At the HISS level, an O vacancy near the interface of Al2O3 on As-terminated GaAs(001) (4.7 Å into the amorphous Al2O3 from interface 1, the upper As-terminated (001) face of GaAs against Al2O3, at a site bonded to 2 Al) (remark: one site in one model; one charge is only metastable; the same calculation in HSE06 missed its lab check) shows a Fermi level position above the GaAs VBM where the stable charge state changes between +1 and 0 of -0.78 eV.